DFT results

With HSE, we obtain for TaIr3 (P63/mmc) a density of states within about 0.2 eV of the Fermi level of 0.265 states/eV per atom. Calculations on As2Cr3O2Sr2 (No. 119) (-3% biaxial (001) strain at constant perpendicular cell length) with LDA yield a computed band gap of 0.00 eV.